DFT results

According to DD-RSH-CAM, a zinc interstitial defect in ferroelectric orthorhombic ZrO₂ (remark: a lower state may be missing; this method missed its lab check) has a transition level above valence band (+2/0) of 5.12 eV and a transition level below conduction band (+2/0) of 1.35 eV.

At the r2SCAN+rVV10 on r2SCAN geometries level, an extra Y atom in amorphous SiO2 (mean over cells' lowest sites) (remark: not checked against measurements; a learned potential made the glass) shows a transition level above valence band (+1/0) of 4.73 eV.

At the rev-vdW-DF2 level, Co_Mo in free-standing monolayer 2H-MoSe₂ (remark: such values missed their lab check) shows a transition level above valence band (0/-1) of 1.23 eV, a transition level below conduction band (0/-1) of 0.26 eV, a transition level relative to the vacuum level (0/-1) of -4.30 eV, a transition level above valence band (-1/-2) of 2.08 eV, a transition level below conduction band (-1/-2) of -0.58 eV and a transition level relative to the vacuum level (-1/-2) of -3.46 eV.

At the HISS level, a cadmium interstitial defect in Si (total spin moment of 1 μB in the +1 charge state and 0 μB in the 0 charge state, with a metastable structure in the 0 charge state) (remark: one charge is never the lowest (negative U); this method missed its lab check) shows a transition level above valence band (+1/0) of 1.18 eV and a transition level below conduction band (+1/0) of 0.24 eV.

According to HISS, substitutional manganese on the silicon site in zinc-blende Si₀.₅Ge₀.₅ (F-43m) (ordered alloy, total magnetic moment 3 μB for q = 0 and 4 μB for q = -1) (remark: may be a broken-symmetry spin state; this method missed its lab check) has a transition level above valence band (0/-1) of 0.48 eV and a transition level below conduction band (0/-1) of 0.87 eV.

According to r2SCAN+rVV10, W vacancy next to an sulfur vacancy in free-standing monolayer 2H-WS₂ (remark: such values missed their lab check) has a transition level above valence band (+1/0) of -0.21 eV, a transition level below conduction band (+1/0) of 2.19 eV, a transition level relative to the vacuum level (+1/0) of -6.17 eV, a transition level above valence band (0/-1) of 1.24 eV, a transition level below conduction band (0/-1) of 0.74 eV and a transition level relative to the vacuum level (0/-1) of -4.71 eV.

At the DFT (r2SCAN) level, Zn on Si's site in β-Si3N4 (P63/m) (in its lowest form at each charge) (remark: not checked against measurements) shows a transition level above valence band (-1/-2) of 1.01 eV, a pressure coefficient of the transition level's height above the valence band (-1/-2) of 3 meV/GPa and a pressure coefficient of the transition level's depth below the conduction band (-1/-2) of 11 meV/GPa.

At the dielectric-dependent range-separated hybrid r2SCAN level, substitutional Cl at the S site in a freestanding 2H-MoS₂ monolayer under a tensile biaxial strain of 4% (remark: depends on the cell's size; such values missed their lab check) shows a transition level above valence band (+1/0) of 1.02 eV, a transition level below conduction band (+1/0) of 0.74 eV and a transition level relative to the vacuum level (+1/0) of -5.34 eV.

At the G0W0 from r2SCAN + r2SCAN relaxation energies level, substitutional phosphorus on the oxygen site in m-HfO₂ (at the 4e position, surrounded by 3 hafnium and 1 oxygen atoms averaging 2.19 Å away) (remark: the host's gap may be too narrow; not converged with the cell's size; not checked against measurements) shows a transition level above valence band (+3/+1) of 2.98 eV and a transition level above valence band (+1/-1) of 3.62 eV.

According to r2SCAN+rVV10 on r2SCAN geometries, an extra Au atom in amorphous As2Se3 (mean over cells' lowest sites) (remark: not checked against measurements; a learned potential made the glass; the guest binds to a flaw of the glass in some cells) has a transition level above valence band (+1/-1) of 0.64 eV.

According to r2SCAN+rVV10 with HSE06 band edges + a hydrogenic model with r2SCAN's band mass, a fluorine interstitial defect in InSb (remark: an unsure finite-size correction; a lower state may be missing; spin-orbit coupling matters here, and is left out; this method missed its lab check) has a transition level above valence band (0/-1) of 0.02 eV and a transition level below conduction band (0/-1) of 0.34 eV.

At the r2SCAN with HSE06 band edges level, a tantalum interstitial defect in CuAu-ordered Ga₀.₅Al₀.₅As (ordered alloy) (remark: a lower state may be missing; spin-orbit coupling matters here, and is left out; less sure for a partly filled d or f shell; a charge may not be stable) shows a transition level above valence band (0/-1) of 1.81 eV and a transition level below conduction band (0/-1) of 0.04 eV.